* a-InGaZnO (In:Ga:Zn = 2:2:1), Zn atom (bonded to 4 O; 3.14 Å from the defect) at interstitial H (charge -1; as a hydroxyl; nearest metals In at 2.6 Å, In at 2.6 Å, In at 2.8 Å, Zn at 3.1 Å and In at 3.2 Å): HSE06 on r2SCAN geometries (remark: such values missed their lab check; a learned potential made the glass; metals trap two of the electrons, and in HSE06 such forms are almost never as stable as charge +1; includes a lasting rearrangement of the glass) C_Q(⁶⁷Zn) -30.5 MHz
* zinc-blende silicon carbide, Niᵢ, charge state q = 0: r2SCAN + T-matrix and Boltzmann transport (remark: this method missed its lab check; may not be converged in the phonon mesh) defect concentration at which κ_latt(300 K) is 10% below its defect-free value 2.9e+18 cm^-3, defect concentration at which κ_latt(300 K) is 50% below its defect-free value 8.3e+19 cm^-3
* oxygen-deficient antipolar Pbca ZrO₂ with cation fractions of 12.5% La and 6.25% Ce compensated by vacancies at 3.12% of the oxygen positions, 0 GPa, Zr₂₆La₄Ce₂O₆₂ quasirandom supercell, single configuration: r2SCAN+rVV10 (remark: the antipolar phase is strongly distorted) effective coordination number of La 7.0, mean bond length at La sites 2.421 Å, effective coordination number of Zr 6.6, mean bond length at Zr sites 2.149 Å, effective coordination number of Ce 7.4, mean bond length at Ce sites 2.326 Å
* diamond cubic silicon [Fd-3m], (As_{Si}–Cᵢ) defect complex, net charge 0, electron spin 1/2, roughly Cs local symmetry: r2SCAN on HSE06 geometries (remark: sensitive to the k-mesh) total arsenic spin population -0.01 electrons, total carbon spin population 0.61 electrons, total silicon spin population 0.40 electrons
* low-density amorphous structure of InGaZnO₄ at 5.24 grams per cubic centimetre, O atom (bonded to 1 In and 2 Ga; 2.43 Å from the defect) at an O vacancy holding one H (charge -1; as H on metal; the missing O was bonded to 2 In, 1 Ga and 1 Zn; nearest metals Zn at 1.8 Å, Ga at 1.9 Å, In at 2.0 Å, In at 2.6 Å and In at 3.8 Å): r2SCAN (remark: such values missed their lab check; a learned potential made the glass; it may ionize in a larger cell; metals trap two of the electrons, and in HSE06 such forms are almost never as stable as charge +1) ¹⁷O C_Q 4.38 MHz, asymmetry parameter η of the electric field gradient tensor 0.37
* an O vacancy holding one H in amorphous In-Zn oxide (In:Zn = 1:5), charge -1, with H bonded to Zn at 1.70 Å, In at 2.08 Å, and 2.86 Å from the nearest O: r2SCAN (remark: a learned potential made the glass; this method's wavenumbers just missed their lab check) largest harmonic wavenumber of the hydrogen vibrations 1336 1/cm, Bader atomic charge of H -0.50 e
* gaseous RhH(SiH3)Cl(PF3): ωB97X-D3(BJ) electric dipole moment 3.01 D
* cleavage of the MoCl–Cl bond in gas-phase MoCl₂: r2SCAN-D4//ωB97X-D3(BJ) (remark: not checked against measurements) energy required to break the bond at T = 0 K 3.96 eV
* rearranged form of bare C54-TiSi2(001), after adsorbing 15.3 Cl per nm², reaction HCl(g) → Cl(surface) + 1/2 H2(g), 1.57 nm² cell: RPBE//r2SCAN+rVV10 (remark: not checked against measurements; a rebuilt layer, which a real surface needn't reach) cumulative average reaction energy up to this coverage, starting from zero -0.70 eV
* the gas-phase ion-pair formation e⁻ + SnF4(CO) → SnF4⁻ + CO⁺ + e⁻: ωB97M-V//ωB97X-D3(BJ) (remark: not checked against measurements) thermochemical reaction threshold ΔE(0 K) 11.98 eV
* dissociative ionization of gaseous BH(PH₃) to BH⁺ + PH₃ + 2e⁻ by electron impact: B2GP-PLYP-D3(BJ)//ωB97X-D3(BJ) (remark: not checked against measurements) thermochemical reaction threshold ΔE(0 K) 10.43 eV
* AlN(10-10) with 1 ML NH₂ atop surface Al and 1 ML H atop surface N (one per site), band of the free N-H stretch of hydrogen-bonded NH2 bonded to Al (one mode per cell) at the reacting site after the step N-H* + HfCl4 → N-HfCl3* + HCl, slab model with a cell area of 0.9 nm²: r2SCAN+rVV10 (remark: noisy force constants; the product may have lower forms; rough for a hydrogen-bonded group) anharmonic frequency (Morse estimate) 3413 1/cm
* a rearranged form of bare β-Ga2O3(010), after adsorbing 15.3 HF per nm², 1.37 nm² cell: r2SCAN+rVV10 (remark: a rebuilt layer, which a real surface needn't reach) valence band edge of the top half of the slab, referenced to the vacuum level -8.08 eV, conduction band minimum of the slab's upper half relative to vacuum -3.54 eV
* gaseous Zr(GeH3)Cl3, name: trichloro(germyl)zirconium: PBE0-D3(BJ)//ωB97X-D3(BJ) (remark: not checked against measurements) ionization energy without geometry relaxation 9.45 eV, adiabatic IP 8.73 eV, electron affinity (vertical) 1.40 eV, adiabatic electron affinity E_ea 1.83 eV, anion vertical detachment energy 2.24 eV
* ordered Hf₀.₅Zr₀.₅O₂ [Cmmm], Pb_{Zr}: r2SCAN with HSE06 band edges 0–0 transition energy for hole capture starting from charge state -2 2.71 eV, lattice relaxation energy for hole capture by the -2 charge state 0.90 eV, average phonon energy ⟨ħω⟩ for hole trapping at a defect of charge -2 68 meV, lower-bound Huang-Rhys factor for capture of a hole by the defect with charge -2 13.2, classical barrier for nonradiative hole capture in charge state -2 0.92 eV, photoluminescence linewidth at room temperature for recombination of a valence-band hole with the defect in charge state -2 0.62 eV
* alpha-quartz SiO2 [P3221], P on Si's site next to a vacancy of Si, charge -3, atom: O with 1 P at 1.46 Å, 1.5 Å from the defect: r2SCAN QTAIM atomic charge of O in the ground state -1.45 e, Δq_Bader(O) relative to the pristine bulk 0.17 e